Q: What does PET-MAD-S 1.6 (machine-learned potential) give for Al substituting for Y in YAuO2 (P63/mmc) (1 in 8)?
A: The substitution energy is 3.01 eV.

Q: What does PBEsol give for the point defect Cd_Sn in hexagonal Zr₃Nb₂Sn₃ (P6₃/mcm, No. 193) (1 in every 12 substituted)?
A: The substitution energy is 1.37 eV.

Task: estimate the mBEEF result for the point defect Pt_Ag (next to 12 Ag) in cubic AuAg₇ (Fm-3m, No. 225) (1 in every 28 substituted).
Answer: substitution energy 0.11 eV

Task: estimate the PBEsol result for Na substituting for Rb (9-fold site) in RbBr4 (P1) (1 in 6).
Answer: substitution energy 0.84 eV